First-principles data

GGA-PBEsol predicts that the (010) face of NbV<sub>2</sub>W<sub>3</sub>Mo<sub>6</sub> (space group Cmmm) (4.7 Å thin film) has a density of states N(E) averaged over approximately E<sub>F</sub> ± 0.2 eV of 1.632 states/eV per atom. GGA-PBEsol predicts that the (110) face of RuNiCuAl<sub>2</sub> (space group I4mm) (4.2 Å thin film) has a density of states N(E) averaged over approximately E<sub>F</sub> ± 0.2 eV of 1.031 states/eV per atom. HSE gives the (110) face of Ti<sub>3</sub>MoN<sub>2</sub> (space group C2/m) (11.3 Å thin film) a density of states N(E) averaged over approximately E<sub>F</sub> ± 0.2 eV of 0.442 states/eV per atom. r²SCAN-L gives a sheet of IrNiSe4 (space group C2/m) (2 layers) a density of states N(E) averaged over approximately E<sub>F</sub> ± 0.2 eV of 0.599 states/eV per atom. r²SCAN+D3(BJ) predicts that a sheet of GeSeTe (space group Pmm2) (2 layers) has a density of states N(E) averaged over approximately E<sub>F</sub> ± 0.2 eV of 0.286 states/eV per atom. HSE12s gives a slab model of the (100) surface of TiAu (approximately 14 Å thick, with Pt on the outermost Au sites) a density of states N(E) averaged over approximately E<sub>F</sub> ± 0.2 eV of 0.549 states/eV per atom, a spin polarization ratio near the Fermi energy of 18.93 % and a largest single-site spin moment (m<sub>max</sub>) of 1.358 μ_B. HSE gives a slab model of the (10-11) surface of LaZn<sub>2</sub>As<sub>2</sub> (around 10 Å in thickness, indices relative to the ordered structure's axes, outermost Zn exchanged for Li) a density of states N(E) averaged over approximately E<sub>F</sub> ± 0.2 eV of 0.123 states/eV per atom. GGA-PBEsol predicts that the (010) face of MgNi<sub>2</sub>As (space group Cmcm) (14.4 Å thin film) has a density of states N(E) averaged over approximately E<sub>F</sub> ± 0.2 eV of 0.401 states/eV per atom. TM predicts that the (10-11) surface of Au2Sn3 (space group R-3c) (11.7 Å film) has a density of states N(E) averaged over approximately E<sub>F</sub> ± 0.2 eV of 0.466 states/eV per atom. LDA gives a slab model of the (11-20) surface of Zr<sub>4</sub>CSb<sub>2</sub>As (approximately 7 Å thick, with Bi on the outermost Sb sites) a density of states N(E) averaged over approximately E<sub>F</sub> ± 0.2 eV of 0.629 states/eV per atom. LDA predicts that the (101) face of Ti<sub>5</sub>ZnSb<sub>2</sub> (space group I4/mcm) (9.2 Å thin film) has a density of states N(E) averaged over approximately E<sub>F</sub> ± 0.2 eV of 1.240 states/eV per atom. HSE predicts that Nb<sub>3</sub>MoRu<sub>2</sub> (space group Cmmm) has a density of states N(E) averaged over approximately E<sub>F</sub> ± 0.2 eV of 0.414 states/eV per atom. GGA-PBEsol gives the (11-20) face of Hf<sub>4</sub>GaAsN<sub>2</sub> (space group P-6m2) (8.2 Å thin film) a density of states N(E) averaged over approximately E<sub>F</sub> ± 0.2 eV of 0.485 states/eV per atom. GGA-PBEsol predicts that the (101) face of MnNi<sub>2</sub> (space group I4<sub>1</sub>/amd) (10.4 Å thin film) has a density of states N(E) averaged over approximately E<sub>F</sub> ± 0.2 eV of 1.069 states/eV per atom and a largest single-site spin moment (m<sub>max</sub>) of 3.828 μ_B. HSE gives the (100) face of V<sub>4</sub>WRu (space group Cmmm) (4.2 Å thin film) a density of states N(E) averaged over approximately E<sub>F</sub> ± 0.2 eV of 0.796 states/eV per atom. SG4 gives a slab model of the (110) surface of WRh<sub>8</sub> (~11 Å thick ({100} of the parent cubic lattice)) a density of states N(E) averaged over approximately E<sub>F</sub> ± 0.2 eV of 1.203 states/eV per atom. AM05 gives the (110) face of ordered Nb<sub>2</sub>W<sub>2.5</sub>Mo<sub>0.5</sub> (space group P4/mmm) (9.0 Å thin film) (remark: doubtful) a density of states N(E) averaged over approximately E<sub>F</sub> ± 0.2 eV of 0.752 states/eV per atom. GGA-PBEsol gives the (010) face of CoNiSi<sub>2</sub> (space group Pmc2<sub>1</sub>) (11.5 Å thin film) a density of states N(E) averaged over approximately E<sub>F</sub> ± 0.2 eV of 0.507 states/eV per atom. HISS predicts that Sc<sub>3</sub>Rh<sub>2</sub>Al (space group P4/mmm) (remark: doubtful) has a density of states N(E) averaged over approximately E<sub>F</sub> ± 0.2 eV of 0.255 states/eV per atom. r²SCAN+SOC gives the (100) face of Ti<sub>4</sub>MoC<sub>4</sub> (space group I4/m) (6.8 Å thin film) a density of states N(E) averaged over approximately E<sub>F</sub> ± 0.2 eV of 0.462 states/eV per atom. rVV10 gives TaSn2SSe5 (space group Cm) a density of states N(E) averaged over approximately E<sub>F</sub> ± 0.2 eV of 0.238 states/eV per atom. GGA-PBEsol predicts that the (10-10) face of CuSe<sub>2</sub> (space group P6<sub>3</sub>/mmc) (9.8 Å thin film) has a density of states N(E) averaged over approximately E<sub>F</sub> ± 0.2 eV of 0.546 states/eV per atom. optB88-vdW gives the (100) face of Ta<sub>8</sub>Pt (space group I4/mmm) (4.8 Å thin film) a density of states N(E) averaged over approximately E<sub>F</sub> ± 0.2 eV of 1.143 states/eV per atom. HSE gives a slab model of the (11-20) surface of YHfP<sub>2</sub> (around 8 Å in thickness, indices relative to the ordered structure's axes, outermost Y exchanged for Lu) a density of states N(E) averaged over approximately E<sub>F</sub> ± 0.2 eV of 0.321 states/eV per atom. HSEsol+SOC gives the (10-10) surface of Ta2AlC MAX phase (space group P63/mmc) (5.3 Å film) (remark: doubtful) a density of states N(E) averaged over approximately E<sub>F</sub> ± 0.2 eV of 0.343 states/eV per atom. LDA predicts that a slab model of the (11-20) surface of BaMgAu<sub>2</sub> (~14 Å thick, indexed on the ordered crystal's axes) has a density of states N(E) averaged over approximately E<sub>F</sub> ± 0.2 eV of 0.508 states/eV per atom. MVS predicts that Mn<sub>2</sub>Ga<sub>2</sub>Ge (space group P-3m1) has a density of states N(E) averaged over approximately E<sub>F</sub> ± 0.2 eV of 0.528 states/eV per atom, a spin polarization ratio near the Fermi energy of -55.40 % and a largest single-site spin moment (m<sub>max</sub>) of 2.649 μ_B. WC gives RhPd<sub>5</sub> (space group Cmmm) a density of states N(E) averaged over approximately E<sub>F</sub> ± 0.2 eV of 2.093 states/eV per atom. GGA-PBEsol predicts that the (110) surface of La3NTeSe (space group P21/m) (11.4 Å film) has a density of states N(E) averaged over approximately E<sub>F</sub> ± 0.2 eV of 0.580 states/eV per atom. HISS predicts that the (010) face of Ti<sub>2</sub>TaAl<sub>3</sub> (space group Cmmm) (5.9 Å thin film) has a density of states N(E) averaged over approximately E<sub>F</sub> ± 0.2 eV of 0.823 states/eV per atom. HSE12s gives the (10-10) face of MgYAl (space group P-62m) (19.0 Å thin film) a density of states N(E) averaged over approximately E<sub>F</sub> ± 0.2 eV of 0.476 states/eV per atom. HSE predicts that the (0001) face of WPt<sub>3</sub> (space group P6<sub>3</sub>/mmc) (9.2 Å thin film) has a density of states N(E) averaged over approximately E<sub>F</sub> ± 0.2 eV of 0.350 states/eV per atom.